DFT results

At the r2SCAN meta-GGA level, the interstitial-type Frank partial dislocation in SiC (carborundum) (F-43m, #216) ((111) stacking fault bounded by 1/3⟨111⟩ partials running along ⟨110⟩, minimum-energy core found, arrayed dipoles with a core-to-core spacing of 15 Å) (remark: the same calculation in HSE06 missed its lab check; the cell has little or no gap, so it may not be converged; bands overlap or are partly filled) shows an E_HOMO − E_VBM(bulk) over both dislocation cores, with bulk Eg = 1.72 eV of 1.93 eV and a lowest unoccupied level relative to the bulk VBM (over both cores, bulk band gap 1.72 eV) of 1.92 eV.